Relaxed structures from a DFT study of these cases:
- an N vacancy with added 2 F near the interface of Al2O3 on Al0.25Ga0.75N(0001)
- an N vacancy near the interface of Al2O3 on Al0.25Ga0.75N(0001)

They can include metastable forms and reference structures, such as a clean host or a free molecule. Learned potentials proposed many of the starting structures, and made any amorphous part.

A periodic cell (Al71F2Ga56H4N74O79, charge -1), relaxed in r2SCAN:
286
Lattice="11.4785 0 0 -0.4415 11.47 0 -0.3357 -0.4538 23.5157" pbc="T T T"
N 3.499 0.893 0.007
N 5.583 3.187 0.033
N 8.735 2.405 0.146
N 2.536 4.008 0.114
N 10.957 4.802 0.104
N 7.853 5.504 0.065
N 0.806 10.098 0.058
N 0.364 1.688 0.189
N 4.715 6.301 0.203
N 6.926 8.598 0.18
N 3.953 9.336 0.249
N 6.544 0.171 0.306
N 1.742 7.091 0.276
N 10.048 7.851 0.328
N 9.121 10.925 0.325
Al 5.182 1.464 0.721
Ga 2.189 2.187 0.717
Ga 10.488 3.014 0.745
Ga 7.362 3.727 0.681
Ga 4.325 4.476 0.763
Ga 1.226 5.263 0.801
Ga 9.582 6.006 0.808
Ga 6.545 6.77 0.78
Al 3.492 7.584 0.848
Ga 2.571 10.632 0.756
Ga 10.964 11.346 0.805
Al 8.294 0.726 0.873
Ga 0.362 8.362 0.855
Ga 8.672 9.097 0.9
Al 5.67 9.842 0.853
N 8.254 0.692 2.746
N 5.184 1.404 2.659
N 2.164 2.178 2.688
N 10.53 2.978 2.696
N 7.413 3.739 2.672
N 4.32 4.505 2.715
N 6.529 6.809 2.73
N 3.404 7.574 2.731
N 5.666 9.899 2.735
N 2.561 10.681 2.712
N 10.961 11.381 2.746
N 1.249 5.315 2.752
N 9.623 6.024 2.757
N 0.404 8.32 2.794
N 8.731 9.1 2.812
Al 6.518 0.188 3.324
Al 3.454 0.943 3.33
Ga 8.747 2.484 3.343
Ga 5.65 3.213 3.3
Ga 2.556 3.982 3.342
Ga 0.381 1.708 3.357
Ga 10.96 4.756 3.377
Ga 7.842 5.516 3.352
Ga 4.758 6.298 3.353
Al 1.692 7.055 3.378
Ga 10.078 7.818 3.383
Ga 6.958 8.591 3.407
Ga 3.875 9.38 3.354
Ga 0.824 10.129 3.407
Ga 9.176 10.9 3.39
N 6.55 0.177 5.21
N 3.429 0.913 5.237
N 5.666 3.249 5.244
N 0.337 1.733 5.312
N 8.803 2.487 5.295
N 2.556 3.98 5.29
N 10.94 4.717 5.331
N 7.827 5.566 5.299
N 4.803 6.335 5.305
N 1.678 7.045 5.271
N 10.048 7.854 5.327
N 3.846 9.411 5.301
N 9.192 10.846 5.336
N 7 8.575 5.353
N 0.852 10.145 5.351
Ga 5.216 1.451 5.847
Ga 8.304 0.689 5.914
Al 10.523 2.967 5.941
Ga 7.437 3.752 5.898
Ga 4.33 4.523 5.882
Ga 1.237 5.259 5.949
Ga 9.621 6.041 5.919
Al 6.54 6.819 5.909
Ga 3.438 7.606 5.926
Ga 0.362 8.341 5.941
Al 8.747 9.097 5.933
Ga 5.641 9.882 5.92
Ga -0.073 -0.07 5.968
Ga 2.13 2.191 5.967
Al 2.575 10.67 5.96
N 5.276 1.491 7.747
N 10.519 2.914 7.844
N 7.481 3.731 7.84
N 4.276 4.514 7.819
N 6.541 6.818 7.792
N 8.762 9.108 7.826
N -0.045 -0.037 7.917
N 8.323 0.715 7.864
N 2.101 2.22 7.945
N 1.265 5.22 7.915
N 9.635 6.03 7.856
N 3.439 7.657 7.873
N 0.362 8.331 7.875
N 5.59 9.887 7.862
N 2.6 10.678 7.863
Al 8.766 2.461 8.445
Ga 5.67 3.272 8.395
Ga 4.759 6.322 8.418
Ga 6.967 8.629 8.444
Ga 6.539 0.206 8.475
Al 0.355 1.698 8.538
Al 2.587 3.963 8.479
Ga 10.915 4.727 8.496
Ga 7.858 5.543 8.469
Ga 1.685 7.057 8.496
Ga 10.074 7.809 8.517
Al 3.85 9.421 8.515
Ga 9.213 10.893 8.506
Ga 3.57 1 8.621
Ga 0.836 10.12 8.552
N 8.754 2.475 10.325
N 5.63 3.321 10.324
N 4.751 6.287 10.328
N 6.472 0.21 10.435
N 2.645 3.964 10.407
N 7.808 5.541 10.414
N 1.675 6.987 10.44
N 6.921 8.697 10.375
N 3.827 9.449 10.405
N 0.239 1.709 10.484
N 10.857 4.692 10.468
N 10.028 7.743 10.459
N 0.743 9.98 10.469
N 9.192 10.888 10.452
Ga 4.995 1.523 10.753
Ga 7.397 3.72 10.908
Ga 1.208 5.208 10.882
Al 10.406 2.944 11.043
Al 4.399 4.563 10.973
Ga 6.489 6.864 10.962
Ga 3.461 7.604 11.025
Ga 8.731 9.106 11.006
Al 5.579 9.925 10.973
F 2.573 0.578 11.111
Ga 8.257 0.697 11.054
Ga -0.071 -0.198 11.169
Ga 1.902 2.364 11.167
Ga 9.524 6.005 11.179
Ga 0.322 8.206 11.171
Al 2.367 10.252 11.439
F 2.1 8.746 12.307
H 8.341 0.738 12.589
O 4.641 2.021 12.75
O 7.321 3.334 12.739
O 4.762 4.723 12.729
O 1.115 4.997 12.714
O 6.675 7.302 12.732
O 5.407 9.856 12.729
O 4.051 7.357 12.768
O 9.057 8.985 12.838
O 10.368 2.982 12.875
O 1.799 2.469 13.046
O 9.018 6.065 13.024
O -0.174 10.717 12.987
O 0.027 7.78 13.089
O 2.678 10.927 13.136
Al 5.662 3.324 13.566
Al 8.213 7.625 13.568
Al 8.73 2.82 13.744
Al 0.446 3.607 13.719
Al 5.388 8.212 13.692
Al 4.023 5.959 13.822
Al 0.796 6.365 13.795
Al 4.283 10.667 13.834
Al 10.588 9.216 13.926
Al 3.292 2.15 13.975
Al 1.61 -0.272 14.268
O 8.651 1.257 14.645
O -0.376 5.293 14.614
O 2.403 6.176 14.625
O 5.474 0.428 14.824
O 4.121 3.548 14.828
Al 9.317 5.659 14.812
O 6.981 8.509 14.773
O 4.331 9.25 14.875
O 5.122 6.69 14.966
O 9.561 7.55 15.019
O 0.382 0.804 15.062
O 6.645 2.891 15.071
O 9 3.909 15.066
O 0.754 9.663 15.146
O 9.472 10.174 15.133
O 2.974 0.857 15.177
Al 10.129 0.434 15.287
Al 7 1.079 15.441
O 0.846 3.352 15.441
O 7.537 5.816 15.579
Al 7.996 9.516 15.853
Al 6.516 7.198 16.035
Al 7.472 4.101 16.185
Al 4.439 0.792 16.375
Al -0.105 4.731 16.363
Al 2.365 6.365 16.393
O 7.23 10.983 16.403
Al 0.553 1.912 16.557
Al 4.333 3.88 16.571
Al 4.049 9.027 16.557
O 2.527 8.108 16.73
O 10.294 1.268 16.809
Al 0.992 9.105 16.783
O 9.765 5.666 16.851
O 0.746 6.16 16.852
Al 9.642 7.453 16.91
O 6.126 1.331 17.045
O 7.986 8.162 17.016
O 3.827 2.316 17.2
O 5.916 4.409 17.237
O 5.317 7.94 17.239
O 3.26 5.136 17.289
O 10.809 8.758 17.308
O 3.937 10.662 17.293
O -0.22 3.403 17.579
O 8.467 3.688 17.683
Al 7.142 0.277 17.927
O 1.481 1.323 18.015
Al 9.595 2.377 17.967
O 1.567 9.805 18.373
Al 9.077 5.232 18.566
O 8.465 1.09 18.657
Al 3.313 2.261 18.878
O 9.723 7.111 18.883
Al 5.064 7.576 18.953
Al 10.269 9.193 18.977
Al 1.51 -0.082 19.104
Al 5.893 4.542 19.051
O 5.889 10.691 19.087
O 2.112 3.598 19.23
Al 2.914 5.235 19.234
O 8.675 10.011 19.207
Al 4.072 10.565 19.206
O -0.641 10.909 19.192
Al 0.277 3.336 19.344
O 4.645 5.911 19.311
O 3.737 8.724 19.27
O 1.674 6.565 19.357
O 3.401 0.529 19.474
O 10.532 2.054 19.502
O 10.641 4.831 19.526
Al 1.939 8.367 19.53
Al 9.833 0.376 19.56
O 4.819 3.189 19.571
O 7.524 5.125 19.582
Al -0.187 6.572 19.704
Al 7.101 9.593 19.717
O 6.495 7.999 19.812
O 0.116 8.428 19.962
O 1.58 -0.342 21.021
O 6.716 1.984 21.233
O 0.542 3.504 21.225
O 3.033 5.052 21.177
O 3.981 10.529 21.189
O 9.286 0.518 21.291
O 2.045 8.587 21.349
O 3.397 2.207 21.415
Al 5.238 2.857 21.441
O 5.794 4.686 21.441
Al 3.182 0.377 21.545
O 8.928 3.767 21.472
Al 7.589 5.05 21.519
O 10.825 6.291 21.469
O 7.227 9.675 21.49
O 8.023 6.845 21.605
O 4.819 7.56 21.595
O 10.015 9.195 21.62
Al 0.468 9.519 21.627
Al 2.235 3.561 21.748
Al 10.591 4.463 21.698
Al 8.339 2.035 21.767
Al 6.623 7.99 21.754
Al 4.463 5.816 21.852
Al 3.668 8.923 21.902
Al 9.631 7.459 22.018
Al 8.74 10.39 22.025
H 0.023 1.211 22.683
H 6.237 -0.301 22.796
H 1.37 6.661 22.771

A periodic cell (Al71F2Ga56H4N74O79, charge +1), relaxed in r2SCAN:
286
Lattice="11.4785 0 0 -0.4415 11.47 0 -0.3357 -0.4538 23.5157" pbc="T T T"
N 3.487 0.883 0.024
N 5.573 3.173 0.038
N 8.715 2.397 0.15
N 2.526 3.997 0.129
N 10.94 4.794 0.117
N 7.835 5.492 0.063
N 0.797 10.088 0.066
N 0.351 1.681 0.2
N 4.707 6.286 0.204
N 6.917 8.59 0.19
N 6.533 0.161 0.319
N 1.73 7.079 0.277
N 10.034 7.843 0.332
N 3.945 9.325 0.26
N 9.109 10.918 0.336
Al 5.172 1.455 0.728
Ga 2.176 2.176 0.726
Ga 10.467 3.005 0.745
Ga 7.344 3.717 0.684
Ga 4.321 4.461 0.764
Ga 1.212 5.254 0.802
Ga 9.562 5.999 0.81
Ga 6.534 6.761 0.781
Al 3.482 7.568 0.844
Ga 2.562 10.619 0.762
Ga 10.951 11.337 0.804
Al 8.28 0.719 0.88
Ga 0.349 8.348 0.851
Ga 8.661 9.089 0.905
Al 5.663 9.833 0.86
N 5.168 1.388 2.676
N 2.148 2.166 2.706
N 10.507 2.969 2.7
N 7.395 3.724 2.683
N 4.313 4.488 2.722
N 6.52 6.793 2.737
N 3.393 7.553 2.733
N 5.659 9.886 2.746
N 2.549 10.664 2.727
N 10.944 11.367 2.747
N 8.239 0.681 2.759
N 1.231 5.304 2.755
N 9.605 6.011 2.765
N 0.389 8.303 2.793
N 8.721 9.087 2.821
Al 6.505 0.176 3.33
Al 3.44 0.928 3.331
Ga 0.352 1.695 3.337
Ga 8.728 2.474 3.35
Ga 5.638 3.194 3.306
Ga 2.544 3.982 3.325
Ga 4.751 6.278 3.348
Ga 3.87 9.355 3.337
Ga 10.943 4.744 3.374
Ga 7.828 5.497 3.357
Al 1.677 7.043 3.371
Ga 10.065 7.803 3.381
Ga 6.95 8.572 3.403
Ga 0.801 10.11 3.387
Ga 9.16 10.888 3.389
N 6.533 0.165 5.231
N 3.405 0.894 5.267
N 0.296 1.718 5.299
N 8.778 2.473 5.313
N 5.65 3.215 5.266
N 2.544 3.991 5.281
N 10.925 4.702 5.339
N 7.813 5.536 5.314
N 4.799 6.303 5.308
N 1.662 7.037 5.272
N 10.037 7.833 5.336
N 3.846 9.373 5.292
N 0.824 10.122 5.338
N 9.177 10.832 5.346
N 6.993 8.552 5.356
Ga 8.294 0.674 5.92
Ga 5.209 1.431 5.854
Ga 2.071 2.217 5.878
Al 10.495 2.958 5.939
Ga 7.414 3.73 5.921
Ga 4.325 4.497 5.883
Ga 1.217 5.26 5.939
Ga 9.604 6.022 5.918
Al 6.534 6.798 5.907
Ga 3.433 7.565 5.904
Ga 0.345 8.325 5.936
Al 8.737 9.08 5.928
Ga 5.641 9.856 5.905
Al 2.553 10.603 5.89
Ga 11.391 -0.088 5.953
N 5.191 1.436 7.819
N 4.281 4.471 7.83
N 6.542 6.795 7.795
N 8.762 9.093 7.827
N 2.584 10.594 7.817
N -0.041 -0.053 7.922
N 8.298 0.697 7.881
N 2.038 2.254 7.87
N 10.495 2.903 7.857
N 7.434 3.688 7.881
N 1.251 5.231 7.922
N 9.619 6.011 7.865
N 3.443 7.603 7.856
N 0.357 8.328 7.893
N 5.598 9.862 7.854
Ga 3.396 0.952 8.182
Ga 4.773 6.276 8.405
Ga 6.973 8.602 8.443
Ga 6.519 0.171 8.493
Al 0.325 1.692 8.517
Al 8.747 2.44 8.464
Ga 5.631 3.212 8.469
Al 2.576 3.986 8.458
Ga 10.906 4.72 8.498
Ga 7.844 5.512 8.473
Ga 1.686 7.059 8.493
Ga 10.064 7.791 8.506
Al 3.883 9.348 8.46
Ga 9.206 10.875 8.497
Ga 0.825 10.102 8.55
F 3.24 1.231 10.146
N 4.799 6.212 10.324
N 3.905 9.311 10.341
N 6.499 0.161 10.438
N 8.775 2.451 10.353
N 5.583 3.171 10.409
N 2.651 4.023 10.383
N 7.816 5.508 10.424
N 6.958 8.668 10.377
N 0.299 1.688 10.487
N 10.877 4.695 10.475
N 1.701 7.049 10.473
N 10.074 7.755 10.456
N 0.916 10.073 10.521
N 9.251 10.87 10.451
Ga 7.393 3.688 10.931
Ga 1.214 5.253 10.884
Al 4.411 4.516 11.02
Ga 6.515 6.842 10.972
Ga 3.534 7.51 10.955
Ga 8.754 9.095 11.007
Al 5.617 9.877 11.013
Ga 8.308 0.658 11.06
Ga 1.925 2.432 11.103
Al 10.434 2.942 11.052
Ga -0.033 -0.192 11.198
Ga 5.233 1.388 11.235
Ga 9.536 6.005 11.184
Ga 0.339 8.259 11.157
Al 2.632 10.283 11.297
O 4.058 0.063 12.06
H 8.282 0.68 12.596
O 1.159 5.03 12.711
O 6.588 7.305 12.742
O 7.369 3.423 12.78
O 4.765 4.832 12.772
O 3.887 7.497 12.764
O 9.051 8.948 12.833
O 5.452 9.878 12.761
O 4.816 2.216 12.872
O 10.416 3 12.876
O 1.874 2.494 12.976
O 9.013 6.106 13.022
O 0.186 7.865 13.043
F 2.252 9.79 12.958
O -0.268 10.747 13.012
Al 8.135 7.632 13.559
Al 5.725 3.505 13.683
Al 0.49 3.641 13.706
Al 5.331 8.325 13.706
Al 4.184 10.855 13.736
Al 8.783 2.887 13.765
Al 3.986 6.079 13.805
Al 0.837 6.401 13.793
Al 3.359 2.139 13.912
Al 10.525 9.134 13.989
Al 0.997 11.089 14.281
O 3.061 0.445 14.511
O 8.696 1.307 14.622
O -0.35 5.341 14.595
O 2.405 6.186 14.65
Al 9.343 5.714 14.812
O 6.972 8.553 14.767
O 4.253 9.401 14.828
O 5.521 0.497 14.87
O 4.112 3.529 14.856
O 5.079 6.815 14.944
O 9.612 7.607 15.002
O 6.697 2.957 15.123
O 9.049 3.965 15.089
O 9.452 10.202 15.127
O 0.424 0.784 15.154
O 0.651 9.579 15.162
Al 10.136 0.451 15.31
O 0.844 3.35 15.423
Al 7.076 1.14 15.454
O 7.52 5.862 15.531
Al 7.989 9.547 15.856
Al 6.503 7.244 16.026
Al 7.509 4.163 16.22
Al -0.115 4.761 16.356
Al 2.372 6.36 16.42
O 7.275 11.033 16.416
Al 4.694 0.753 16.485
Al 4.039 9.056 16.506
Al 0.523 1.952 16.6
Al 4.34 3.851 16.585
O 2.537 8.113 16.714
O 10.272 1.316 16.815
O 9.751 5.706 16.832
Al 0.97 9.055 16.805
O 0.74 6.19 16.85
Al 9.635 7.483 16.938
O 7.977 8.176 16.997
O 6.25 1.39 17.106
O 3.817 2.204 17.088
O 5.916 4.428 17.236
O 5.308 7.981 17.222
O 3.249 5.095 17.288
O 10.783 8.781 17.34
O 3.984 10.667 17.314
O -0.203 3.433 17.579
O 8.488 3.727 17.701
Al 7.229 0.282 17.977
O 1.519 1.324 18.003
Al 9.604 2.414 18.006
O 1.568 9.791 18.364
Al 9.069 5.271 18.591
O 8.505 1.134 18.717
Al 3.238 2.215 18.791
O 9.708 7.117 18.894
Al 5.059 7.591 18.939
Al 10.266 9.216 19.01
Al 1.53 -0.097 19.108
Al 5.872 4.55 19.062
O 5.913 10.709 19.102
O 2.1 3.588 19.203
Al 2.921 5.216 19.248
O 8.672 10.037 19.206
O -0.627 10.925 19.199
O 4.634 5.927 19.295
O 3.741 8.735 19.29
Al 4.099 10.563 19.252
Al 0.282 3.384 19.364
O 1.678 6.56 19.356
O 3.403 0.516 19.466
O 10.583 2.071 19.51
O 4.762 3.184 19.5
O 10.635 4.852 19.517
Al 1.948 8.363 19.544
Al 9.87 0.406 19.599
O 7.51 5.136 19.584
Al -0.187 6.581 19.717
Al 7.109 9.591 19.733
O 6.49 8.003 19.807
O 0.12 8.43 19.968
O 1.588 -0.353 21.025
O 6.7 1.985 21.21
O 0.547 3.543 21.232
O 3.035 5.035 21.173
O 3.986 10.532 21.207
O 9.297 0.526 21.313
O 3.396 2.199 21.431
Al 5.211 2.841 21.41
O 5.774 4.664 21.406
O 2.046 8.58 21.36
O 8.921 3.764 21.469
Al 7.575 5.042 21.515
O 10.815 6.293 21.476
O 7.228 9.668 21.502
Al 3.178 0.374 21.565
O 8.01 6.837 21.609
O 4.818 7.551 21.604
O 10.008 9.196 21.614
Al 0.471 9.512 21.637
Al 10.58 4.468 21.72
Al 8.318 2.034 21.769
Al 2.236 3.554 21.767
Al 6.616 7.984 21.761
Al 4.458 5.807 21.854
Al 3.669 8.916 21.911
Al 9.616 7.458 22.022
Al 8.736 10.391 22.037
H 0.011 1.205 22.693
H 6.224 -0.31 22.808
H 1.358 6.648 22.772

A periodic cell (Al71F2Ga56H4N74O79, net moment 1 μB), relaxed in r2SCAN:
286
Lattice="11.4785 0 0 -0.4415 11.47 0 -0.3357 -0.4538 23.5157" pbc="T T T"
N 3.497 0.89 0.022
N 5.582 3.184 0.045
N 2.532 4.004 0.127
N 10.954 4.801 0.115
N 7.848 5.503 0.069
N 0.803 10.095 0.067
N 0.363 1.687 0.199
N 8.73 2.405 0.152
N 4.715 6.298 0.204
N 6.926 8.599 0.186
N 6.543 0.171 0.318
N 1.741 7.088 0.282
N 10.046 7.85 0.331
N 3.953 9.337 0.257
N 9.119 10.926 0.331
Al 5.181 1.464 0.728
Ga 2.189 2.184 0.727
Ga 10.484 3.013 0.748
Ga 7.357 3.727 0.684
Ga 4.326 4.473 0.765
Ga 1.225 5.261 0.806
Ga 9.578 6.006 0.81
Ga 6.543 6.771 0.78
Al 3.493 7.581 0.848
Ga 2.57 10.629 0.763
Ga 10.961 11.345 0.807
Al 8.293 0.727 0.879
Ga 0.36 8.358 0.856
Ga 8.672 9.097 0.902
Al 5.671 9.842 0.858
N 5.187 1.401 2.675
N 2.167 2.177 2.705
N 10.533 2.978 2.704
N 7.416 3.738 2.682
N 4.324 4.503 2.725
N 6.533 6.808 2.736
N 3.409 7.57 2.737
N 5.672 9.898 2.744
N 2.565 10.677 2.725
N 8.259 0.691 2.756
N 1.252 5.315 2.761
N 9.627 6.023 2.765
N 0.407 8.317 2.798
N 8.737 9.099 2.819
N 10.965 11.379 2.752
Al 6.524 0.187 3.328
Al 3.458 0.94 3.335
Ga 8.752 2.485 3.346
Ga 5.655 3.211 3.303
Ga 2.56 3.985 3.343
Ga 3.883 9.374 3.35
Ga 0.381 1.705 3.356
Ga 10.965 4.756 3.379
Ga 7.846 5.515 3.353
Ga 4.764 6.295 3.353
Al 1.696 7.055 3.38
Ga 10.084 7.817 3.385
Ga 6.964 8.588 3.406
Ga 0.824 10.125 3.403
Ga 9.182 10.898 3.392
N 6.561 0.176 5.224
N 3.436 0.909 5.258
N 0.341 1.729 5.32
N 8.812 2.489 5.304
N 5.674 3.243 5.257
N 2.564 3.986 5.301
N 10.953 4.717 5.341
N 7.837 5.562 5.307
N 4.814 6.329 5.312
N 1.686 7.048 5.281
N 10.061 7.852 5.337
N 3.861 9.401 5.304
N 9.207 10.845 5.345
N 7.011 8.573 5.357
N 0.857 10.14 5.353
Ga 5.231 1.448 5.843
Ga 8.323 0.69 5.911
Ga 2.126 2.201 5.945
Al 10.533 2.969 5.943
Ga 7.446 3.751 5.901
Ga 4.342 4.52 5.885
Ga 9.632 6.04 5.917
Al 6.553 6.818 5.908
Ga 3.451 7.596 5.922
Ga 0.371 8.342 5.948
Al 8.758 9.095 5.932
Ga 5.655 9.876 5.919
Al 2.581 10.646 5.936
Ga -0.058 -0.075 5.974
Ga 1.246 5.267 5.955
N 5.281 1.48 7.774
N 4.294 4.505 7.832
N 6.558 6.818 7.794
N 8.778 9.106 7.828
N -0.015 -0.043 7.938
N 8.349 0.718 7.863
N 2.104 2.229 7.947
N 10.537 2.918 7.853
N 7.485 3.725 7.851
N 1.283 5.236 7.937
N 9.652 6.03 7.859
N 3.458 7.644 7.875
N 0.38 8.34 7.9
N 5.609 9.884 7.87
N 2.611 10.641 7.853
Ga 3.538 0.973 8.442
Al 8.783 2.465 8.444
Ga 5.679 3.263 8.41
Ga 4.782 6.314 8.412
Ga 6.573 0.198 8.472
Al 2.603 3.978 8.486
Ga 10.933 4.733 8.502
Ga 7.875 5.544 8.46
Ga 1.707 7.072 8.512
Ga 10.085 7.809 8.513
Ga 6.987 8.625 8.45
Al 3.882 9.394 8.509
Ga 9.235 10.887 8.501
Al 0.357 1.699 8.552
Ga 0.854 10.114 8.582
N 8.777 2.491 10.326
N 5.643 3.316 10.346
N 4.783 6.276 10.327
N 6.562 0.207 10.412
N 2.659 3.993 10.413
N 7.84 5.555 10.407
N 6.949 8.692 10.381
N 3.851 9.404 10.406
N 9.248 10.873 10.448
N 0.242 1.713 10.503
N 10.889 4.711 10.476
N 1.709 7.049 10.487
N 10.066 7.76 10.46
N 0.861 10.017 10.55
Ga 7.437 3.751 10.914
Ga 1.228 5.256 10.899
F 2.697 0.742 10.967
Ga 8.342 0.693 11.041
Ga 5.284 1.56 11.027
Al 4.409 4.569 11.005
Ga 6.518 6.864 10.965
Ga 3.523 7.576 11.003
Ga 8.749 9.105 11.017
Al 5.614 9.921 11.023
Al 10.418 2.966 11.054
Ga -0.048 -0.196 11.219
Ga 1.857 2.446 11.188
Ga 9.554 6.02 11.186
Ga 0.329 8.248 11.164
Al 2.534 10.439 11.354
F 4.603 -0.007 12.006
H 8.369 0.741 12.576
O 7.332 3.378 12.742
O 4.781 4.84 12.737
O 1.138 5.041 12.725
O 4.645 2.253 12.775
O 6.635 7.213 12.751
O 3.87 7.434 12.81
O 9.061 8.931 12.839
O 5.504 9.705 12.763
O 10.373 3.017 12.878
O 1.791 2.524 13.047
O 9.052 6.074 13.026
O -0.291 10.742 13.026
O 0.216 7.886 13.064
O 2.448 10.436 13.139
Al 5.683 3.474 13.618
Al 8.175 7.598 13.57
Al 0.432 3.66 13.736
Al 5.373 8.179 13.723
Al 4.238 10.617 13.719
Al 8.736 2.842 13.755
Al 0.824 6.406 13.813
Al 3.961 5.99 13.851
Al 3.286 2.271 13.99
Al 10.554 9.186 13.982
Al 1.118 11.112 14.252
O 8.651 1.264 14.62
O -0.354 5.32 14.617
O 5.485 0.398 14.722
O 2.377 6.178 14.691
O 4.103 3.674 14.841
Al 9.334 5.673 14.831
O 6.991 8.474 14.775
O 4.327 9.262 14.872
O 3.029 0.805 14.983
O 5.103 6.706 14.957
O 9.617 7.569 15.013
O 0.407 0.778 15.093
O 6.646 2.922 15.07
O 9.021 3.919 15.078
O 9.435 10.176 15.138
O 0.665 9.623 15.181
Al 10.132 0.43 15.27
Al 6.987 1.059 15.386
O 0.84 3.354 15.444
O 7.533 5.819 15.545
Al 7.973 9.51 15.859
Al 6.509 7.191 16.046
Al 7.48 4.113 16.197
Al 4.449 0.758 16.288
Al -0.114 4.734 16.381
O 7.204 10.977 16.384
Al 2.34 6.368 16.456
Al 4.033 9.028 16.545
Al 0.529 1.913 16.563
Al 4.332 3.898 16.597
O 2.506 8.115 16.746
O 10.274 1.28 16.788
O 9.748 5.672 16.839
Al 0.965 9.102 16.815
O 0.72 6.158 16.907
Al 9.644 7.459 16.934
O 6.104 1.323 16.98
O 7.98 8.144 17.011
O 3.798 2.292 17.113
O 5.918 4.432 17.244
O 5.301 7.936 17.236
O 3.25 5.134 17.325
O 10.786 8.768 17.345
O 3.908 10.67 17.265
O -0.231 3.398 17.58
O 8.462 3.698 17.689
Al 7.116 0.288 17.897
O 1.489 1.324 18.008
Al 9.578 2.377 17.962
O 1.555 9.81 18.392
O 8.444 1.09 18.637
Al 9.068 5.239 18.581
Al 3.252 2.236 18.795
O 9.712 7.094 18.89
Al 5.054 7.584 18.957
Al 10.255 9.205 19.01
Al 1.499 -0.08 19.12
Al 5.878 4.547 19.068
O 5.866 10.709 19.068
O 2.09 3.587 19.224
O 8.657 10.018 19.218
Al 4.05 10.575 19.192
O -0.654 10.921 19.204
Al 2.912 5.218 19.261
O 4.638 5.921 19.332
O 3.729 8.733 19.269
Al 0.259 3.338 19.353
O 1.677 6.562 19.376
O 3.383 0.535 19.469
O 10.514 2.052 19.495
O 4.775 3.189 19.53
O 10.635 4.829 19.527
Al 1.936 8.366 19.544
Al 9.808 0.379 19.56
O 7.515 5.126 19.589
Al -0.188 6.567 19.708
Al 7.075 9.621 19.726
O 6.484 8.019 19.813
O 0.108 8.424 19.973
O 1.573 -0.338 21.033
O 6.703 1.991 21.223
O 0.534 3.498 21.233
O 3.027 5.037 21.186
O 3.973 10.536 21.189
O 9.267 0.522 21.291
O 3.401 2.203 21.442
Al 5.215 2.848 21.419
O 5.782 4.673 21.427
O 2.042 8.591 21.36
O 8.921 3.768 21.479
Al 7.58 5.049 21.521
O 10.817 6.287 21.473
O 7.208 9.689 21.499
Al 3.178 0.379 21.553
O 8.012 6.847 21.608
O 4.814 7.562 21.602
O 10.003 9.197 21.62
Al 0.465 9.52 21.636
Al 10.585 4.461 21.709
Al 8.324 2.038 21.769
Al 2.229 3.548 21.759
Al 4.459 5.814 21.848
Al 6.617 7.996 21.754
Al 3.667 8.93 21.906
Al 9.623 7.458 22.019
Al 8.729 10.394 22.028
H 0.026 1.212 22.693
H 6.236 -0.3 22.807
H 1.369 6.657 22.777
